## Pb5SnSe3Te3 [Cm], neutral Sn-on-Te antisite (site 1 of 3), 36-atom cell, from the pure elements
MACE-MPA-0 (machine-learned potential) results
energy of formation: 1.58 eV

## PtRu [P4/mmm, #123], (1 1 0) surface plane, 5.7 Å thick film
vdW-DF3-opt1 results
γ_surf: 2.80 J/m^2

## In2Ag7Ba3 [R-3m, #166]
r2SCAN results
atomic volume: 25.7 Å3/atom

## Sc3GeS2 [P-3m1, #164], (11-20) surface plane, 7.4 Å thick film
HSE12+SOC results
remark: doubtful: it includes the strain energy of another functional's geometry
γ_surf: 1.27 J/m^2

## AlPdLu [P31m, #157], Ni_Pd defect (6-fold site), sublattice concentration 1/9
HSE06 results
density of states within about 0.4 eV of the Fermi energy: 0.518 states/eV per atom

## Zn3Cd4S7 [Imm2, #44], Se_S defect (site 1 of 7), with 7.14% selenium
PBEsol results
theoretical maximum bandgap in the neighbourhood of the Fermi energy: 1.197 eV
theoretical HOMO-LUMO gap: 1.197 eV

## Sr2SbSnP [P2_1/m, #11], (0 1 0) surface plane, 13.2 Å thick film
r2SCAN results
IP: 3.89 eV

## AlLaO3 [C2/c, #15], (0 0 1) surface plane, 11.3 Å thick film
r2SCAN results
γ_surf: 0.77 J/m^2

## Cd2MgSe3 [P-3m1, #164], (10-10) surface plane, 13.7 Å thick film
TASK results
IP: 6.09 eV

## Bi3AsSe2 [C2/c], (010) surface, 6.9 Å film
r2SCAN results
workfunction: 4.22 eV

## ordered BeCl1.5I0.5 [Cm, #8], Ga_Be defect, sublattice concentration 1/12
r²SCAN+D3(BJ) results
theoretical maximum bandgap in the neighbourhood of the Fermi energy: 2.657 eV
theoretical HOMO-LUMO gap: 0.959 eV

## Pt2SrGe [P6_3/mmc, #194]
MACE-MPA-0 (machine-learned potential) results
atomic volume: 22.2 Å3/atom

## TaZr3S8 [R-3m, #166], atomically thin sheet, number of layers: 2
r²SCAN+D3(BJ)-ATM results
workfunction: 5.34 eV

## Ca2SrTe3 [Immm, #71], (0 1 0) surface plane, 12.8 Å thick film
HSE03 results
theoretical Eg^dir: 2.381 eV

## FeRu2Ta [Fm-3m, #225], (1 1 0) surface plane, 6.5 Å thick film
PBEsol+SOC results
net magnetic moment μ: 0.89 μ_B/atom

## ordered PbS0.4Se0.6 [Immm, #71], (1 0 0) surface plane, 8.5 Å thick film
HSE06 results
theoretical Eg^dir: 1.756 eV